Computed values

(Na, Sc)-codoped w-ZnO with Na on 4.17% and Sc on 4.17% of cation sites, stress-free, one quasi-random Zn44Na2Sc2O48 cell, single domain
functional: r2SCAN+rVV10
remark: not checked against measurements
elastic constant C11: 200 GPa
elastic constant C12: 128 GPa
elastic constant C13: 114 GPa
elastic constant C33: 194 GPa
elastic constant C44: 36 GPa

wurtzite AlN with Gd on 33.3% of the cation sites, (0001) film at -1% biaxial strain, one quasi-random Al32Gd16N48 cell, single domain
functional: DFT (PBEsol)
remark: not checked against measurements
elastic constant C11: 237 GPa
elastic constant C12: 128 GPa
elastic constant C13: 121 GPa
elastic constant C33: 233 GPa
elastic constant C44: 58 GPa